formula  symmetry  case  theory  remark  result
Ge4Se3S  P-1, #2  erbium dopant on a germanium site, ordered alloy, 2i site coordinated by 1 S and 2 Se, average bond length 2.53 Å, elemental reservoirs  r²SCAN+rVV10 with HSE06 band edges  the guest's 4f shell is frozen; not checked against measurements  formation energy for EF in the middle of the band gap -3.65 eV; defect charge state q (EF at midgap) 1 e
zinc-blende cadmium(II) telluride  F-43m, #216  titanium dopant on a cadmium site, μi = μi(pure element) for every species  rev-vdW-DF2 with HSE06 band edges  not checked against measurements  formation energy for EF in the middle of the band gap 0.34 eV; defect charge state q (EF at midgap) 1 e
gallium aluminum antimonide (GaAlSb2)  P-4m2, #115  copper dopant on a gallium site, ordered structure, atoms exchanged with the bulk elements  DFT-HSE06  not checked against measurements  formation energy for EF in the middle of the band gap 1.30 eV; defect charge state q (EF at midgap) -2 e; formation energy at the VBM for charge state -1 1.92 eV; formation energy at the VBM for charge state -2 2.39 eV
Al8SbAs7  F-43m, #216  selenium dopant on an arsenic site, ordered alloy, 24g site with 4-fold Al coordination, mean distance 2.47 Å, atoms exchanged with the pure elemental phases  rev-vdW-DF2 with HSE06 band edges  not checked against measurements  formation energy for EF in the middle of the band gap -0.34 eV; defect charge state q (EF at midgap) 1 e
Al2SbAs  P-4m2, #115  carbon dopant on an aluminum site, ordered structure, atoms exchanged with the bulk elements  rev-vdW-DF2 with HSE06 band edges  not checked against measurements  formation energy for EF in the middle of the band gap 4.37 eV; defect charge state q (EF at midgap) 1 e
hexagonal lanthanum sesquioxide  P-3m1, #164  gold dopant on a lanthanum site, μi = μi(pure element) for every species  DFT-HSE06  a hybrid suits this metal reservoir poorly; not checked against measurements  formation energy for EF in the middle of the band gap 8.46 eV; defect charge state q (EF at midgap) -2 e; formation energy at the VBM for charge state +4 5.74 eV; formation energy at the VBM for charge state +3 5.89 eV; formation energy at the VBM for charge state +2 6.68 eV; formation energy at the VBM for charge state 0 9.22 eV
rhombohedral dibismuth tritelluride  R-3m, #166  tantalum interstitial, μi = μi(pure element) for every species  rev-vdW-DF2 with HSE06 band edges  a lower state may be missing; not checked against measurements  formation energy for EF in the middle of the band gap 1.76 eV; defect charge state q (EF at midgap) 3 e
magnesium zinc selenide (MgZn3Se4)  P-43m, #215  silicon dopant on a selenium site, ordered structure, atoms exchanged with the bulk elements  DFT-HSE06  not checked against measurements  formation energy for EF in the middle of the band gap 4.63 eV; defect charge state q (EF at midgap) 0.00 e; formation energy at the VBM for charge state +4 1.71 eV; formation energy at the VBM for charge state +2 2.90 eV; formation energy at the VBM for charge state 0 4.63 eV; formation energy at the VBM for charge state -1 6.11 eV